Within LC-ωPBE-D3(BJ)/SMD//B3LYP-D4, Si–C bond breaking by HF$_2$⁻ ions in aqueous solution for SiF$_3$–CH$_2$NH$_2$, a cluster model of an unexposed or plasma-treated low-k dielectric film (3 extra explicit H2O, [etchant] = 1 M, associative pathway) (remark: this method missed its lab check; the change with temperature is unreliable) is found to have a log10 of the Eyring rate constant per bond (s⁻¹) at 80 °C and 1 M etchant of -6.4.
Within PBEsol on r2SCAN+rVV10 geometries, a free-standing (011) film of 12 cation layers cut from polar orthorhombic (Pca21) HfO2 (polar axis c, 1×2 cell, with 1 × (O²⁻ added on the positive face and O²⁻ taken off on the negative face) per 74 Å² cell) (remark: not checked against measurements; the bare film is only metastable) is found to have an energy of the modified slab minus that of the bare slab, per pair of charges added to the faces of -2.808 eV.
a V_O defect in the vicinity of the interface between HfO$_2$/SiO$_2$ and Si$_{0.75}$Ge$_{0.25}$(001) coherently strained to Si (1.2 Å into the amorphous SiO2 from interface 1, the upper (001) face of Si0.75Ge0.25 against SiO2, total charge 0, reaction: Si-Si + HF → Si-F + H-Si) was studied in HISS (remark: one path at one site in one model; may include a change elsewhere in the stack; not checked against measurements), where its formation energy of the initial state from the neutral site and gas-phase HF equals -0.17 eV, its saddle-point energy relative to the neutral site and HF at infinite separation equals 0.78 eV and its energy of the final state with respect to the neutral site plus free HF equals -3.04 eV.
Within rev-vdW-DF2 with HSE06 band edges, strontium on the aluminum site in In$_3$AlAs$_4$ (P$\bar{4}$3m) (chemically ordered alloy, elemental reservoirs (Δμ$_i$ = 0 for all species)) (remark: not converged with the cell's size; not checked against measurements) is found to have an E$_{form}$ (E$_F$ at midgap) of 0.95 eV and a stable charge state q at midgap E$_F$ of -1 e.
aqueous ScF2(H2O)-OSc(OH)2(H2O) (before any attack on the bond shown by the dash) was studied in B3LYP-D4/C-PCM, where its interatomic distance r(Sc-O) for the bond to the departing group equals 2.050 angstrom.
An O atom (bonded to 3 Ga; 2.49 Å from the defect) at an O vacancy with one H 4.0 Å away (charge +1; as H on metal; the missing O was bonded to 3 Ga; the metals nearest to the vacant site are Ga at 1.7 Å, Ga at 2.1 Å, Ga at 2.4 Å, Ga at 3.0 Å and Ga at 3.4 Å) in amorphous oxide of Ga and Zn in the atomic ratio 5:1 was studied in HSE06 on r2SCAN geometries (remark: such values missed their lab check; a learned potential made the glass; includes a lasting rearrangement of the glass), where its NQCC C_Q for ¹⁷O equals 3.75 MHz.
Within LAK on r2SCAN geometries, an In atom (bonded to 5 O; to 4 O without the defect; 1.75 Å from the defect) at an O vacancy (charge +2; the missing O was bonded to 2 In and 1 Ga; nearest metals In at 1.7 Å, Ga at 2.1 Å, In at 2.5 Å, Ga at 2.8 Å and Zn at 3.0 Å) in amorphous oxide with a metal composition of In:Ga:Zn = 2:3:1 (remark: such values missed their lab check, which had only other elements; a learned potential made the glass; includes a lasting rearrangement of the glass) is found to have a QCC C_Q for In-115 of 114 MHz.
Within LAK on r2SCAN geometries, a Ga atom (bonded to 4 O; 3.34 Å from the defect) at an O vacancy holding two H (charge 0; as two H on metals; the missing O was bonded to 2 Ga and 2 Zn; nearest metals Zn at 1.7 Å, Ga at 2.0 Å, Ga at 2.2 Å, Zn at 2.4 Å and Zn at 3.5 Å) in amorphous oxide of Ga and Zn in the atomic ratio 2:1 (remark: such values missed their lab check; a learned potential made the glass) is found to have a NQCC C_Q for Ga-71 of 25.1 MHz.
The etch step *Y + *OH + HF(g) + H2O(g) → *Y-F + H2O(g) + H2O(g) (HF turning OH into H2O, with H2O as the proton's relay) on hydroxylated bixbyite Y2O3(111), with 3.1 bridging OH per nm² (1.94 nm^2 surface supercell) was studied in rev-vdW-DF2//r2SCAN+rVV10 (remark: not checked against measurements), where its E$_{coads}$ of both molecules before reaction (negative if bound) equals -1.42 eV, its energy change of reaction, separated reactants to products after desorption equals -0.61 eV, its ΔE from separated reactants to adsorbed products, prior to desorption equals -2.28 eV and its total desorption energy of both gaseous products equals 1.67 eV.
A Ga atom (neighbours O at 1.82, 1.83 and 1.93 Å; H at 1.57 Å; nearest metal In at 3.13 Å; 1.57 Å from the defect) at an O vacancy holding one H (charge -1; as H on metal; the missing O was bonded to 1 In and 2 Ga; nearest metals Ga at 1.9 Å, Ga at 2.0 Å, In at 2.3 Å, In at 3.0 Å and Zn at 3.5 Å) in amorphous In-Ga-Zn oxide (In:Ga:Zn = 2:1:1) was studied in DFT-r2SCAN (remark: such values missed their lab check; a learned potential made the glass; it may ionize in a larger cell; metals trap two of the electrons, and in HSE06 such forms are almost never as stable as charge +1), where its NQCC C_Q for Ga-71 equals 21.5 MHz and its η$_Q$ equals 0.22.
the reaction Al(CH3)Cl* → AlCl* + CH3* on Al/Rh-terminated RhAl(110) precovered with 5.9 Al(CH3) per nm² (1.01 nm² cell) was studied in rev-vdW-DF2 (remark: this method missed its lab check on clean surfaces' barriers; the layer rearranges into a higher form than its reference, and a lower one may exist; a lower path, on which other bonds change too, may exist; only an estimate, as no saddle converged), where its E$_{TS}$ − E$_{IS}$, with the adsorbed reactant as initial state equals 3.50 eV, its reverse barrier referenced to the products adsorbed separately equals 2.25 eV and its ΔΔE_TS (covered − clean, each vs. gas phase) equals 3.37 eV.
The vacancy-fluorine pair (V$_\text{Si}$–F$_\text{i}$) in 4H-SiC (at the k site of Si, total magnetic moment 2 μ_B for q = -1 and 1 μ_B for q = -2) was studied in HISS (remark: the spin is unsure; from an extrapolated curve; such barriers missed their lab check, and real ones can be far lower), where its E$_b$,n (classical, CC diagram, q = -1 before capture) equals 0.07 eV.
The recoil ejection of TiF from the surface of fluorinated anatase TiO2(001), with 4.7 terminal F per nm² (entire TiF fragment knocked perpendicularly away from the surface, initially held by 4 Ti–O bonds with its Ti atom 1.45 Å lower than the highest atom, lateral cell area 1.28 nm², 0 K) was studied in r2SCAN+rVV10 on r2SCAN geometries (remark: not checked against measurements), where its energy to remove a neutral TiF fragment to infinity without any relaxation equals 16.89 eV.
Within PBEsol on HSE06 geometries, Mg on Si's site next to Mg on Si's site in α-quartz SiO2 (P3221) (charge -1, spin 1/2, about C1 symmetry, nucleus: Mg with 4 O at 1.84 to 2.20 Å, part of the defect, 4.64 Å from the atom with the most spin) (remark: the isotropic part lacks core polarization) is found to have an A$_{iso}$(²⁵Mg) of 0.00 MHz and an axial component b of the ²⁵Mg hyperfine tensor (A$_∥$ = A$_{iso}$ + 2b) of -0.04 MHz.
Within HSE06 on r2SCAN geometries, an Ni atom inserted into amorphous SrTiO$_3$ (mean of per-cell minimum-energy sites) (remark: not checked against measurements; a learned potential made the glass) is found to have a transition level ε(2+/3+) measured from the VBM of 0.83 eV, a transition level ε(1+/2+) measured from the VBM of 3.08 eV and a transition level ε(0/1+) measured from the VBM of 4.06 eV.
Within DFT-HSE06, silver on the zirconium site in m-ZrO$_2$ (charge 0, spin 1/2, about C1 symmetry, nucleus: O with 3 Zr at 2.08 to 2.18 Å and 1 O at 2.36 Å, 2.36 Å from the atom with the most spin) (remark: a lower, rearranged state exists) is found to have a ¹⁷O principal hyperfine coupling constant (smallest in magnitude) of -5.78 MHz, a ¹⁷O A-tensor eigenvalue of intermediate magnitude of -6.49 MHz, a ¹⁷O HFC principal value A$_{ii}$ (greatest in magnitude) of -95.0 MHz and a core contribution to the ¹⁷O Fermi contact term of 25.2 MHz.
the reaction HfCp(NH)Cl3* + H* → HfCp(NH)Cl2* + HCl* on Hf/N-terminated HfN(100) was studied in r2SCAN+rVV10//rev-vdW-DF2 (remark: the same calculation in rev-vdW-DF2 missed its lab check; only an estimate, as no saddle converged; a reactant or product has no intact minimum), where its E$_{TS}$ − E$_{IS}$, with the reactants adsorbed separately as the initial state equals 3.83 eV.
The reaction N-SiH3* + N2H4 → N-SiH2(NHNH2)* + H2 (co-reactant's ligand exchange; following N-H* + SiH3(NiPr2) → N-SiH3* + HNiPr2; the grafted Si is bonded to one NH of the surface) on β-phase Si$_3$N$_4$(0001) at coverages of 6.0 NH$_2$ nm⁻² and 6.0 NH nm⁻² (slab area 1.50 nm² per cell) was studied in HSE06-D3(BJ)//r2SCAN+rVV10 (remark: r2SCAN+rVV10 missed its lab check on barriers; a higher saddle may lie on the way; the saddle covers only a later part of the step; the saddle covers only part of the step), where its reverse barrier height measured from the adsorbed product state equals 1.35 eV.
Within LAK on r2SCAN geometries, an O atom (bonded to 1 In and 2 Ga; 3.39 Å from the defect) (the higher in coupling of 2 such) at interstitial H (charge -1; as a hydroxyl; nearest metals Ga at 2.6 Å, Ga at 2.6 Å, Ga at 2.7 Å, Ga at 2.8 Å and Ga at 3.0 Å) in amorphous oxide of In and Ga in the atomic ratio 1:5 (remark: such values missed their lab check; a learned potential made the glass; metals trap two of the electrons, and in HSE06 such forms are almost never as stable as charge +1; includes a lasting rearrangement of the glass) is found to have a NQCC C_Q for ¹⁷O of 4.19 MHz.
Within G0W0@ωB97X-D3(BJ)//ωB97X-D3(BJ), gaseous IrOBr3 (name: tribromooxoiridium) (remark: not checked against measurements) is found to have a binding energy of the occupied level numbered 1 from the HOMO, degenerate sets counted once of 9.6 eV, a binding energy of the occupied level numbered 2 from the HOMO, degenerate sets counted once of 10.8 eV, a binding energy of the occupied level numbered 3 from the HOMO, degenerate sets counted once of 11.0 eV, a binding energy of the occupied level numbered 4 from the HOMO, degenerate sets counted once of 12.2 eV, a binding energy of the occupied level numbered 5 from the HOMO, degenerate sets counted once of 12.5 eV and a binding energy of the occupied level numbered 6 from the HOMO, degenerate sets counted once of 13.7 eV.
Within r2SCAN+rVV10, a freestanding (110)-oriented rutile GeO$_2$ (P42/mnm) film 8 cation layers thick (pristine surface) (remark: not checked against measurements) is found to have a surface energy per unit area (mean of both faces) of 1.46 J/m², a relative energy with respect to the bulk rutile phase (P42/mnm) of 203.5 meV per cation and an unsigned vacuum potential jump ΔV$_{vac}$ between opposite faces of 0.00 eV.
Within ωB97M-V//r2SCAN+rVV10, the reaction AsH3(g) + H* → AsH2* + H2(g) (exchange with a surface group; the two bonds swap partners) at a surface Sn atom next to Ge on H-covered Ge(001)-2×1 (2.56 nm² cell) (remark: not checked against measurements) is found to have an adsorption energy before reaction (negative if bound) of -0.25 eV, an energy change on going from the separated reactants to the separated products of -0.59 eV, an energy of the adsorbed products relative to the separated reactants, before desorption of -0.67 eV and a ΔE$_{des}$ of the gaseous product of 0.09 eV.
Within RPBE//rev-vdW-DF2, the reaction Si2Cl6* → 2 SiCl3* on Ni-terminated δ-Ni2Si(100) (axes b < a < c) precovered with 1.9 PF3 per nm² (cell cross-section 1.05 nm^2) (remark: close to its periodic image, so may depend on the cell's size; only an estimate, as no saddle converged) is found to have a reverse barrier referenced to the products adsorbed separately of 3.26 eV.
Within r2SCAN+rVV10, Sc-substituted polar orthorhombic HfO$_2$ with Sc on 12.5% of cation sites and 3.12% of the O sites vacant to compensate it (biaxially strained (0%) (111) film, single Hf$_{28}$Sc$_4$O$_{62}$ SQS, coherent polarization reversal through the tetragonal structure) (remark: the tetragonal structure is distorted) is found to have an average displacement of the anions with respect to the cations of 0.471 angstrom and a path-averaged Z* per anion of -1.95 e.